DFT results

With r²SCAN, we obtain for NiFeRu2Si8 (R3m) a ΔHf of -0.27 eV atom⁻¹.
Calculations on InGa2P2As (Imm2) with GGA-PBE yield a ΔHf of -0.32 eV atom⁻¹.